Simulation summary

compound  case  theory  remark  result
clean monoclinic HfO2(-111) surface  C atom (bonded to 3 H and C; one of 2 alike) of intact adsorbed acetone, coverage 0.76 per nm²  r²SCAN on r²SCAN+rVV10 geometries  a bond of the surface opens  Bader effective charge of carbon in the ground state 0.01 e; final-state Bader charge of C, including the core-hole charge -1.12 e; Bader electrons gained by the adsorbate upon core-hole creation (overestimates the charge transfer) 0.21; highest minus lowest initial-state C 1s core-level shift (CLS) among like atoms 0.29 eV
bare Co(0001)  surface Co atom (bonded to 9 Co, and to O of the adsorbate; level with the adsorbate-free surface's top heavy atom; one of 3 alike) beside reacted SOCl2 (split into S (on Co), O (on Co) and 2 × Cl (on Co)), coverage 1.19 per nm²  PBEsol ΔSCF on r²SCAN+rVV10 geometries  other products may be lower; about the mean of a spin-split line  Co 2p3/2 core-level shift with respect to the substrate line 0.00 eV